Computed values

r²SCAN+rVV10 run on F adsorbed on clean Si(111)-2×2 (adatom and rest-atom structure), 5.2 atoms/nm², removal of one surface atom as SiF2(g), 1.53 nm² cell (remark: not checked against measurements; a rebuilt layer, which a real surface needn't reach; an upper bound) finished: removal energy (at the easiest site found, with any ligands taken from the surface) = 2.65 eV
r²SCAN+rVV10 run on RuAl(110) with 4.0 Cl per nm² on its terrace, etch step *RuCl + *Cl → RuCl2(g) (the Ru is an adatom, and takes Cl from the terrace), 1.00 nm² cell (remark: not checked against measurements; its electronic state is in doubt; r2SCAN+rVV10's magnetism here may be an artefact) finished: activation barrier = 0.74 eV
DD-PBE0 on HSE06 geometries run on cubic diamond (C), substitutional In, charge +1, spin 1, about C3v symmetry, nucleus: In with 12 C at 1.88 to 2.59 Å, part of the defect, 1.93 Å from the atom with the most spin (remark: the isotropic part lacks core polarization) finished: isotropic ¹¹⁵In hyperfine coupling a = -348 MHz, axial ¹¹⁵In hyperfine coupling b (A∥ = a + 2b) = -75.5 MHz
DD-PBE0 on HSE06 geometries run on ferroelectric orthorhombic HfO2, W atom occupying a Hf lattice site, charge 0, spin 1, about C1 symmetry, nucleus: Hf with 7 O at 2.03 to 2.27 Å, 3.39 Å from the atom with the most spin (remark: hardly checked against measurements for such a metal; the electron may be partly the host's own; the isotropic part lacks core polarization) finished: isotropic ¹⁷⁷Hf hyperfine coupling a = 6.56 MHz, axial ¹⁷⁷Hf hyperfine coupling b (A∥ = a + 2b) = 0.27 MHz
HSE06 run on bixbyite In2O3 in Ia-3, Zn atom occupying an In lattice site complexed with a N atom occupying an O lattice site, charge -1, spin 1/2, on the In site with 6 O at a mean 2.19 Å, about C1 symmetry, nucleus: In with 1 N at 2.16 Å and 5 O at 2.18 to 2.24 Å, 2.16 Å from the atom with the most spin finished: net spin on the atom (in its Voronoi cell) = -0.004 electrons, net s spin on the atom (in its PAW sphere) = -0.007 electrons, net p spin on the atom (in its PAW sphere) = -0.005 electrons, net d spin on the atom (in its PAW sphere) = 0.002 electrons
r2SCAN run on beta-Si3N4 in P6_3/m, Ta atom occupying a Si lattice site, charge -1 (remark: the ground state's spin is unsure) finished: Bader charge of N (mean over 2 atoms 1.9 Å from the defect's centre) = -2.13 e, Bader charge of N (one atom 2.0 Å from the defect's centre) = -2.10 e, Bader charge of N (one atom 2.1 Å from the defect's centre) = -2.13 e, Bader charge of N (one atom 2.7 Å from the defect's centre) = -2.30 e, Bader charge of Si (mean over 2 atoms 2.7 Å from the defect's centre) = 2.97 e, Bader charge of Si (one atom 2.9 Å from the defect's centre) = 3.08 e
r²SCAN+rVV10//rev-vdW-DF2 run on the reaction SiHCl3* → SiHCl2* + Cl* on Si-terminated IrSi(011) (axes b < a < c) precovered with 7.6 Si per nm², 1.57 nm² cell (remark: the same calculation in rev-vdW-DF2 missed its lab check on clean surfaces' barriers; the saddle is mainly another motion than the bond's breaking) finished: activation barrier from the adsorbed reactant = 0.40 eV, energy of the transition state relative to the gas-phase reactant = -0.07 eV
rev-vdW-DF2 run on low-cristobalite SiO2(101) (single-silanol coverage: 4.9 nm⁻²), band of the C-O stretch of CO bonded to Ru (the lower in wavenumber of 2 such; one mode per cell) at the reacting site after the step O-H* + RuCpEt(CO)2 → O-Ru(C5H5)(CO)2* + C2H6, 1.6 nm² cell (remark: the product may have lower forms) finished: mean length of the stretching bonds = 1.160 Å
HSE06 ΔSCF on r²SCAN+rVV10 geometries run on surface-hydroxylated (0001) α-Al2O3 (areal density of bridging OH = 15.3 nm⁻²), C atom (in C4H10AlO2; bonded to H, O and 2 C) of the adsorbed product of the step O-AlMe(OiPr)* + H2O2 → O-Al(OMe)(OiPr)* + H2O (earlier: AlMe2(OiPr) monomer binds at O-H and loses Me as CH4), coverage 0.73 per nm² (remark: its lab check passed, but had no case like this; the product may have lower forms) finished: core-level C 1s binding energy (from the vacuum level of the adsorbate-free surface, calibrated to one measured line) = 290.11 eV
r²SCAN+rVV10 run on Ru/Au(111) (single adatom, 3% biaxial compression) (remark: this method missed its lab check on metal adatoms) finished: adsorption energy from the free atom (negative if bound) = -3.190 eV
r²SCAN+rVV10 run on fluorinated bixbyite Y2O3(111) with a bridging fluorine density of 3.1 × 10¹⁴ cm⁻², F atom (in C5HF6O2; bonded to C; 1.6 Å above the adsorbate-free surface's top heavy atom; one of 2 alike) of reacted hexafluoroacetylacetone (enol) (split into C5HF6O2 (on Y) and H (on O)), coverage 0.52 per nm² (remark: other products may be lower) finished: bond length F-C = 1.33 Å
HSE06 run on gallium dangling bond back-bonded to three nitrogen atoms near the interface of SiO2 with the (1-100) surface of GaN, 0.7 Å into the GaN from interface 2, total charge 0, reaction: Ga• + H2O → Ga-OH + H (remark: one path at one site in one model; a doubtful saddle; no saddle lies above both ends; not checked against measurements) finished: energy of the transition state relative to the neutral dangling bond alone and H2O in the gas = 1.59 eV
r2SCAN run on amorphous In-Ga-Zn oxide (In:Ga:Zn = 2:3:1), O atom (bonded to 1 In, 1 Ga and 1 Zn; 3.23 Å from the defect) at interstitial H (charge -1; as a hydroxyl; nearest metals Ga at 2.5 Å, In at 2.7 Å, In at 2.8 Å, In at 3.0 Å and Ga at 3.0 Å) (remark: such values missed their lab check; a learned potential made the glass; it may ionize in a larger cell; metals trap two of the electrons, and in HSE06 such forms are almost never as stable as charge +1) finished: quadrupole coupling C_Q of ¹⁷O = 4.21 MHz, field-gradient asymmetry η = 0.51
r²SCAN+rVV10 run on (2×1) Si0.5Ge0.5(100) with one hydrogen atom chemisorbed on each atom of the surface dimers, etch step (*GeH)(*Si)2Si(OH) + H2O(g) + H2O(g) → (*Si)2Si(OH)2 + *GeH2 + H2O(g) (H2O breaking the Si-Ge dimer bond, with a second H2O as the proton's relay), at the Si that starts bonded to O at 1.66, Si at 2.35, Si at 2.36 and Ge at 2.47 Å, whose 2.47 Å bond breaks, 1.22 nm² cell (remark: one random arrangement of the alloy; the saddle may be that of another motion) finished: zero-point correction to the activation barrier (from the adsorbed state) = -0.05 eV, zero-point correction to the transition-state energy (relative to the separated reactants) = 0.14 eV
r2SCAN run on amorphous multicomponent oxide with In, Ga and Zn cations in a mole ratio of 1:3:6, O atom (bonded to 1 Ga and 3 Zn; 3.42 Å from the defect) at an O vacancy (charge +2; the missing O was bonded to 1 Ga and 2 Zn; nearest metals Zn at 2.3 Å, Zn at 2.4 Å, Ga at 2.5 Å, Zn at 2.9 Å and Ga at 3.0 Å) (remark: such values missed their lab check; a learned potential made the glass; the sign means little, as η is near 1) finished: quadrupole coupling C_Q of ¹⁷O = -2.94 MHz, field-gradient asymmetry η = 0.91
r²SCAN+rVV10 run on polar orthorhombic (Pca21) Hf0.5Zr0.5O2 with C on 3.12% of the anion sites and compensating vacancies on 3.12% of the O sites, stress-free, one quasi-random Hf16Zr16C2O60 cell, single domain, axis 1 the long one and 3 along the polarization as counted from fluorite (remark: not checked against measurements) finished: elastic constant C44 = 77 GPa, elastic constant C55 = 78 GPa, elastic constant C66 = 110 GPa